Simulation summary

Q: What does PBEsol give for monoclinic HfTi5Mo2Ga4 (C2/m) (under biaxial strain of +2.4% in the (001) plane) (remark: without LO-TO splitting)?
A: The highest zone-center phonon is 289 cm-1.